The 193Ir Mössbauer spectrum of Sr2Ir3PdGe4 [P-4m2] was studied in r2SCAN meta-GGA, where its mean isomer shift δ with respect to metallic iridium equals 0.50 mm/s.

The 193Ir nuclear gamma resonance (NGR) spectrum of Hf4MoIr3 [I4/mmm] was studied in r2SCAN meta-GGA, where its mean isomer shift δ with respect to metallic iridium equals 1.30 mm/s.

The 193Ir nuclear gamma resonance (NGR) spectrum of Ca8Ir2Sn [C2] was studied in r2SCAN meta-GGA, where its mean isomer shift δ with respect to metallic iridium equals 2.18 mm/s.

Within r2SCAN meta-GGA, the 193Ir nuclear gamma resonance (NGR) spectrum of ScZr3Ir2 [Pmc21] is found to have a mean isomer shift δ with respect to metallic iridium of 2.49 mm/s.

Within r2SCAN meta-GGA, the 193Ir nuclear gamma resonance (NGR) spectrum of Hf2ZrFeIr2Al3 [Cm] is found to have a mean isomer shift δ with respect to metallic iridium of 1.79 mm/s.

Within r2SCAN meta-GGA, the 193Ir nuclear gamma resonance (NGR) spectrum of Sc4Ir3In [P4/mmm] is found to have a mean isomer shift δ with respect to metallic iridium of 1.21 mm/s.

The 193Ir Mössbauer spectrum of Y2Ir4GaSi3 [P-4m2] was studied in r2SCAN meta-GGA, where its mean isomer shift δ with respect to metallic iridium equals 0.68 mm/s.

Within r2SCAN meta-GGA, the 193Ir nuclear gamma resonance (NGR) spectrum of Ti2RhIrSb2 [Pm] is found to have a mean isomer shift δ with respect to metallic iridium of 0.59 mm/s.

Within r2SCAN meta-GGA, the 193Ir nuclear gamma resonance (NGR) spectrum of TiIr2Al3 [Pmc21] is found to have a mean isomer shift δ with respect to metallic iridium of 0.86 mm/s.

The 193Ir nuclear gamma resonance (NGR) spectrum of Sc3Ir2Si4 [Pnma] was studied in r2SCAN meta-GGA, where its mean isomer shift δ with respect to metallic iridium equals 0.40 mm/s.

Within r2SCAN meta-GGA, the 193Ir Mössbauer spectrum of MgTi2FeIr2Al2 [P-4m2] is found to have a mean isomer shift δ with respect to metallic iridium of 1.13 mm/s.

The 193Ir nuclear gamma resonance (NGR) spectrum of VMo2Ir3 [Pmmm] was studied in r2SCAN meta-GGA, where its mean isomer shift δ with respect to metallic iridium equals 1.13 mm/s.

Within r2SCAN meta-GGA, the 193Ir nuclear gamma resonance (NGR) spectrum of LaIr2GaP [P4/nmm] is found to have a mean isomer shift δ with respect to metallic iridium of 0.03 mm/s.

Within r2SCAN meta-GGA, the 193Ir nuclear gamma resonance (NGR) spectrum of Ca3Ir4Ga7 [C2/m] is found to have a mean isomer shift δ with respect to metallic iridium of 0.86 mm/s.

The 193Ir Mössbauer spectrum of La2Ir5Cu5 [Pmmm] was studied in r2SCAN meta-GGA, where its mean isomer shift δ with respect to metallic iridium equals 0.93 mm/s.

Within r2SCAN meta-GGA, the 193Ir Mössbauer spectrum of CaIr6Ge3Si [P-6m2] is found to have a mean isomer shift δ with respect to metallic iridium of -0.88 mm/s.

The 193Ir nuclear gamma resonance (NGR) spectrum of RhIr5 [P4/mmm] was studied in r2SCAN meta-GGA, where its mean isomer shift δ with respect to metallic iridium equals 0.14 mm/s.

Within r2SCAN meta-GGA, the 193Ir nuclear gamma resonance (NGR) spectrum of Y2RhIr3Si4 [P-4m2] is found to have a mean isomer shift δ with respect to metallic iridium of -0.04 mm/s.

Within r2SCAN meta-GGA, the 193Ir nuclear gamma resonance (NGR) spectrum of ZrNb3Ir6 [P21/m] is found to have a mean isomer shift δ with respect to metallic iridium of 0.83 mm/s.

Within r2SCAN meta-GGA, the 193Ir Mössbauer spectrum of Ir5B4 [P63/mmc] is found to have a mean isomer shift δ with respect to metallic iridium of -0.41 mm/s.

The 193Ir Mössbauer spectrum of MgIr3In2 [P4/mmm] was studied in r2SCAN meta-GGA, where its mean isomer shift δ with respect to metallic iridium equals -1.25 mm/s.

The 193Ir nuclear gamma resonance (NGR) spectrum of Mg2Ir5ZnB2 [P4/mbm] was studied in r2SCAN meta-GGA, where its mean isomer shift δ with respect to metallic iridium equals -0.46 mm/s.

The 193Ir nuclear gamma resonance (NGR) spectrum of TaIr3In2 [P4/mmm] was studied in r2SCAN meta-GGA, where its mean isomer shift δ with respect to metallic iridium equals -0.31 mm/s.

Within r2SCAN meta-GGA, the 193Ir Mössbauer spectrum of TaIr4Al5 [P4/mmm] is found to have a mean isomer shift δ with respect to metallic iridium of -0.35 mm/s.